Calculated properties

compound & symmetry & method & density of states within about 0.2 eV of the Fermi level [states/eV per atom] \\
\hline
ordered Sc$_2$Al$_{0.5}$In$_{0.5}$Si$_2$ & P4/m & PBEsol & 0.355 \\
CsRb3Cu2Sn2 & Pm & LDA & 0.710 \\